Calculations on rubidium strontium fluoride in Pm-3m, cubic with HSE06 yield a calculated smallest direct gap of 7.80 eV.
Calculations on TiMnCoSn in R-3m, rhombohedral with PBEsol yield a mean atomic volume of 13.4 Å3/atom.
Calculations on Li₂BaSnSe₄ in I-42m, tetragonal with PBE yield an E_form of -1.19 eV per atom.
With r2SCAN+rVV10, we obtain for CsLuGeS₄ in R-3, rhombohedral a net spin moment of 0.00 Bohr magnetons per atom.
Calculations on Ba2CeTiO6 in Fm-3m with r2SCAN yield an E_form of -3.41 eV per atom.
With HSE06, we obtain for palladium(II) chloride in P4₂/nmc, tetragonal a calculated smallest direct gap of 1.87 eV.
With PBE, we obtain for Cs₂TeS₂ in Cmc2₁, orthorhombic an E_form of -0.85 eV per atom.
With HSE06, we obtain for Ba2TaBN4 in I-4 a calculated band-gap energy of 2.46 eV.